Calculated properties

| Crystal | Symmetry | System | Theory | Remark | Result |
|---|---|---|---|---|---|
| H-free amorphous silicon oxycarbide with 9 at.% C (Si42C10O64 model) | - | one CO molecule, at one cell's bottleneck, in a ring of 6 Si, 1 C and 5 O atoms, centred 1.78 Å from the nearest atom of the undisturbed glass, closest contact C to O 2.30 Å, at the transition state | r²SCAN+rVV10 | the glass is a bond-switching model; for the intact gas, which may also react with the glass | highest harmonic eigenfrequency of the guest with the glass immobilised 2070 cm^-1; 2nd highest harmonic frequency of the guest (host atoms fixed) 400 cm^-1; ω_harm of the guest (3rd highest mode, fixed host) 330 cm^-1; guest harm. vib. freq. (4th highest, glass fixed) 290 cm^-1; guest harm. vib. freq. (5th highest, glass fixed) 260 cm^-1 |
| TiO2 in the rutile structure with Ga on 2 of the Ti sites and Cl on 2 of the O sites in 8 formula units | - | lowest-energy configuration found, relaxed to zero stress, space group Cm, parent rutile axes with a ≤ b | GGA-PBEsol | the same calculation in PBEsol on the r2SCAN+rVV10 structure missed its lab check | ε∞,aa 5.46; ε∞ (E ∥ b) 5.46; ε∞ along c 6.58 |
| MoO(NH2)(OH)_ads → MoO(NH2)_ads + OH_ads on Mo2N(001) (β phase, Mo/N surface termination) | - | - | harmonic transition-state theory on rev-vdW-DF2 | this method missed its lab check on barriers | log10 kf(200 °C) in s⁻¹ 9.0; log10 kf(300 °C) in s⁻¹ 9.8; log10 kf(400 °C) in s⁻¹ 10.3; base-10 logarithm of the per-site reverse rate constant in s⁻¹ at 300 °C and unit coverages 9.8 |
| amorphous Ga-Zn mixed oxide with a molar Ga-to-Zn ratio of 1:1 | - | Zn atom (bonded to 5 O; 2.91 Å from the defect) at an O vacancy holding one H (charge +1; as H on metal; the missing O was bonded to 2 Ga and 2 Zn; nearest metals Zn at 1.6 Å, Zn at 1.9 Å, Ga at 3.1 Å, Zn at 3.1 Å and Ga at 3.2 Å) | HSE06 on r²SCAN geometries | such values missed their lab check; a learned potential made the glass; includes a lasting rearrangement of the glass | C_Q (e²qQ/h) of ⁶⁷Zn -17.0 MHz |
| P42/nmc Hf0.25Zr0.75O2 containing 1.56% uncompensated V_O per O site | - | σ = 0, single SQS configuration, Zr24Hf8O63 | r²SCAN+rVV10 | not checked against measurements | VRH bulk modulus 198 GPa; GH 75 GPa |
| gas-phase ion-pair formation e⁻ + PCl2(OtBu) → PCl2⁻ + OtBu⁺ (rearranged) + e⁻ | - | - | r²SCAN-D4//ωB97X-D3(BJ) | not checked against measurements | thermochemical onset at 0 K 7.93 eV |
| TiN(100) surface carrying 8.4 adsorbed bromine atoms per nm², with no adsorbates beforehand | - | reaction 1/2 Br2(g) → Br(surface), surface area of 0.71 nm² per cell | RPBE//r²SCAN+rVV10 | not checked against measurements | coverage-averaged reaction energy, 0 → this coverage -1.12 eV; average reaction energy from 5.6 per nm² to this coverage -0.16 eV |
| cubic Mo | #229 | vacancy | RPBE | the same calculation in r2SCAN missed its lab check on diffusion in compounds, but not in pure metals | Em 1.18 eV; sum of the defect formation and migration energies 3.98 eV |
| amorphous In2O3 | - | In atom (bonded to 5 O; 3.88 Å from the defect) at an O vacancy (charge +2; the missing O was bonded to 4 In; nearest metals In at 2.1 Å, In at 2.2 Å, In at 2.9 Å, In at 3.0 Å and In at 3.9 Å) | LAK on r²SCAN geometries | such values missed their lab check, which had only other elements; a learned potential made the glass | ¹¹⁵In NQCC (C_Q) -250 MHz |
| Hf0.5Zr0.5O2, orthorhombic, space group Pbcn (No. 60) | - | in-plane cell vectors of the polar phase's (001) plane scaled by -3% biaxial strain, own orientation of lowest energy, one special quasi-random Hf16Zr16O64 cell | DFT-LDA | not checked against measurements | pseudocubic short-axis length 4.847 Å; middle pseudocubic lattice parameter 5.042 Å; maximum pseudocubic lattice parameter 5.723 Å |
| surface-fluorinated monoclinic HfO2(-111) (F coverage: 18.3 atoms/nm²) | - | reaction Hf* + F* + Ga(NMe2)3(g) → Hf(NMe2)* + GaF(NMe2)2(g) at a top Hf atom (originally bonded to already come out onto the surface, 6.3 Å from its site, and has 6 F), restructured surface, 1.31 nm² supercell | ωB97M-V//r²SCAN+rVV10 | not checked against measurements; the surface has many rebuilt forms, and lower ones may exist; the surface is metastable, as it has a lower form | ligand uptake energy (negative = exothermic) 0.24 eV |
| atomic Cl adsorbed on Si-terminated tetragonal MoSi2(112) precovered with 4.8 Cl per nm² | - | in-plane cell area 1.24 nm² | rev-vdW-DF2 | this method missed its lab check on clean surfaces; the surface itself rearranges; the layer rearranges into a higher form than its reference, and a lower one may exist | energy of adsorption (negative = exothermic) -3.17 eV; ΔE_ads relative to the clean surface (positive = weaker adsorption) 0.61 eV |
| cubic indium aluminum arsenide (In3AlAs4) | #215 | cobalt replacing aluminum, atomically ordered alloy | r²SCAN+rVV10 with HSE06 band edges | not converged with the cell's size; spin-orbit coupling matters here, and is left out; less sure for a partly filled d or f shell; this method missed its lab check | charge-state transition level (0/−) referenced to the VBM 0.14 eV; charge-state transition level (0/−) under the CBM 0.90 eV |
| N2O adsorbed on bare Ru(0001) | - | coverage 0.99 per nm², intact | rev-vdW-DF2 | the same calculation in r2SCAN+rVV10 missed its lab check; at best metastable, as a reacted form is lower in r2SCAN+rVV10 | adsorption energy, defined as E(adsorbate/surface) − E(surface) − E(free adsorbate) -1.24 eV |
| bare copper(111) | - | reaction HfCp(NMe2)3 → Hf(C5H5)(NMe2)2* + NMe2* (HfCp(NMe2)3 = (cyclopentadienyl)tris(dimethylamido)hafnium) at a full inhibitor layer of 3-hexyne (bound by hexyne → C6H9* + ½ H2; 2.7 per nm²), less one molecule per cell,, in-plane cell area 1.48 nm², pressure of the gas 10 Pa | transition-state theory on rev-vdW-DF2//r²SCAN+rVV10 | not checked against measurements; an unconfirmed saddle; the inhibitors move aside, over an unknown barrier; the product can fall back, so it assumes a further step that takes 1 s; with estimated vibrations | log10 of the net rate per site in s⁻¹ at 150 °C, ignoring competing reactions -30.0; log10 of the net rate per site in s⁻¹ at 250 °C, ignoring competing reactions -27.6; log10 of the net rate per site in s⁻¹ at 350 °C, ignoring competing reactions -25.9 |
| amorphous In-Ga-Zn oxide (In:Ga:Zn = 1:2:1) | - | O atom (bonded to 3 Ga; 3.99 Å from the defect) at interstitial H (charge +1; as a hydroxyl; nearest metals Ga at 2.5 Å, In at 2.7 Å, Zn at 2.7 Å, In at 2.9 Å and Ga at 2.9 Å) | HSE06 on r²SCAN geometries | such values missed their lab check; a learned potential made the glass | ¹⁷O C_Q 6.07 MHz |
| a Si vacancy near the interface of pseudomorphic Si0.75Ge0.25 on Si(001) | - | 7.5 Å into the Si from interface 1, at a site bonded to 4 Si, Fermi level at the VBM of Si0.75Ge0.25, against Si | r²SCAN | one site in one model; not checked against measurements | formation energy, charge state +2 4.44 eV; formation energy, charge state +1 4.18 eV; formation energy, charge state 0 4.01 eV; formation energy, charge state -1 4.28 eV; formation energy, charge state -2 4.69 eV |
| the product complex of the gas-phase reaction CoCp2 + Si(NH2)4 → Co(NHSi(NH2)3)Cp + CpH | - | doublet; second reactant: a molecular model of an amino group; surface modeled: silicon nitride | r²SCAN-D4//ωB97X-D3(BJ) | not checked against measurements | enthalpy relative to the separated reactants at 298 K 66.5 kJ/mol |
| the gas-phase dissociative electron attachment e⁻ + AsMe → As + CH3⁻ | - | - | r²SCAN-D4//ωB97X-D3(BJ) | not checked against measurements | thermochemical onset at 0 K 2.46 eV |
| polar o-phase (Pca21) ZrO2 containing uncompensated O vacancies at a site concentration of 3.12% | - | unstrained Zr32O62 supercell | HSE | not checked against measurements | mean static dielectric constant at fixed strain 24.7; ⟨ε∞⟩ 5.06; εaa(0) at fixed strain, a being the long axis 21.2; constant-strain static dielectric constant, b-axis component 26.4; εc at fixed strain (static, polar axis) 26.3 |
| clean Si(001)-(2×1) with one Ge atom in the nearest equivalent top-layer site not bonded to the reaction site | - | reaction SiH2Cl2(g) → SiHCl2* + H* (dissociative adsorption) at the two atoms of one dimer (bare Si and bare Si), A = 2.36 nm² per surface cell | r²SCAN+rVV10 | not checked against measurements | reactant adsorption energy (negative if bound) -0.50 eV; product energy referenced to the separated reactants -2.37 eV |
| Hf(NH)Br2* → HfNBr2* + H* on Hf/N-terminated HfN(100) | - | - | RPBE//rev-vdW-DF2 | this method puts whole depositions too far uphill; the program warned about an electronic state | reaction energy for separately adsorbed reactants and products -0.08 eV |
| single V atom on freestanding pristine monolayer 1H-MoSe2 | - | - | rev-vdW-DF2 on r²SCAN+rVV10 geometries | not checked against measurements; the top is a crossing of two electronic states; a trap on the path costs more to leave; assumes that the spin changes freely | penetration barrier through the sheet from the landing site 0.91 eV |
| orthorhombic nickel silicide (NiSi) | #62 | MnP-type, b < a < c, uniaxial tension along [001], all other stress components relaxed | GGA-PBEsol | not well converged with the k-mesh, so an early peak may not be real | Cauchy stress at 1% tensile strain 1.37 GPa; Cauchy stress at 2.5% tensile strain 3.22 GPa; Cauchy stress at 3.8% tensile strain 4.83 GPa; Cauchy stress at 4.4% tensile strain 5.66 GPa; Cauchy stress at 5% tensile strain 6.27 GPa; Cauchy stress at 5.6% tensile strain 6.06 GPa |
| dissociative electron attachment to gas-phase RuOBr2 yielding RuOBr⁻ + Br | - | - | r²SCAN-D4//ωB97X-D3(BJ) | not checked against measurements; a ground state's spin is unsure | thermochemical onset at 0 K 0.74 eV |
| amorphous InGaZnO4 of low density (5.24 g/cm³) | - | O atom (bonded to 1 In, 1 Ga and 1 Zn; 2.56 Å from the defect) at an O vacancy holding one H (charge -1; as H on metal; the missing O was bonded to 1 In, 1 Ga and 1 Zn; nearest metals In at 1.5 Å, Ga at 1.7 Å, Zn at 1.9 Å, Zn at 3.4 Å and Zn at 3.4 Å) | LAK on r²SCAN geometries | such values missed their lab check; a learned potential made the glass; metals trap two of the electrons, and in HSE06 such forms are almost never as stable as charge +1 | ¹⁷O C_Q 4.43 MHz |
| Gd-doped monoclinic Hf0.5Zr0.5O2 (P21/c) with Gd on 6.25% of cation sites and charge-compensating vacancies on 1.56% of O sites | - | in-plane cell vectors of the polar phase's (111) plane scaled by +3% biaxial strain, own orientation of lowest energy, one special quasi-random Hf15Zr15Gd2O63 cell | GGA-PBEsol | not checked against measurements | pseudocubic short-axis length 5.004 Å; middle pseudocubic lattice parameter 5.164 Å; maximum pseudocubic lattice parameter 5.346 Å |
| SiO2-covered Si(001) (model #2) | - | Si atom (bonded to 1 H at 1.49 Å and 3 Si at 2.36 to 2.39 Å; bonded to the added H; 2.5 Å into the Si from the interface) at a regular Si-Si bond with added 2 H (charge 0; 1.3 Å into the Si from the interface) in a stack | r²SCAN ΔSCF on HSE06 geometries | atoms' shifts narrowly missed their lab check; one small model of the interface; atoms move off their sites; the named bond stays whole, and another breaks; the frozen core made Si's shifts 12% too large in test molecules | Si 2p core-level shift (CLS) referenced to the same atom in the defect-free cell 0.11 eV |
| (Zn, W)-codoped AlN in the rocksalt structure (6.25% and 2.08% of cation sites, respectively) | - | σ = 0, single SQS configuration, Al44Zn3WN48 | DFT-LDA | not checked against measurements | cell parameter a 4.038 Å |
| the gas-phase dissociative ionization e⁻ + Si(nPr)Cl3 → SiCl3 + nPr⁺ (rearranged) + 2 e⁻ | - | - | B2GP-PLYP-D3(BJ)//ωB97X-D3(BJ) | not checked against measurements | thermochemical onset at 0 K 11.02 eV |
| wurtzite AlN | P63mc | Si on N's site | r²SCAN | the spin is unsure | number of unpaired electrons in the +5 charge state 0.0; number of unpaired electrons in the +3 charge state 2; number of unpaired electrons in the +1 charge state 2; number of unpaired electrons in the 0 charge state 1; number of unpaired electrons in the -1 charge state 0.0; Si local moment for q = +3 (PAW sphere) 0.44 μB |
| rhombohedral Ba-Cu-Ga compound BaCu2Ga | #166 | r²SCAN geometry | r²SCAN+SOC + Boltzmann transport with a constant relaxation time | the same calculation in r2SCAN missed its lab check on Hall coefficients for a constant mean free path; so anisotropic that a polycrystal's value can lie far from the mean | initial slope dρ_H/dB of the ordinary Hall resistivity for B ∥ a at 295 K (negative if electron-like) 0.353 ×10⁻¹⁰ m³/C; low-field ordinary RH (295 K, H ∥ c) 2.33 ×10⁻¹⁰ m³/C; ordinary Hall coefficient R0 in the weak-field limit at 295 K, averaged over directions (negative for electron-like carriers) 1.01 ×10⁻¹⁰ m³/C |